According to DFT (PBEsol), V diffusion along the Σ7 (21-30)[0001] symmetric tilt grain boundary in hcp Ru (remark: the same calculation in r2SCAN missed its lab check; may depend on the cell's width) has a minimum activation energy over directions, referenced to bulk diffusion of -2.94 eV and an activation energy in the easiest direction minus the bulk value, plus the segregation energy of -3.41 eV.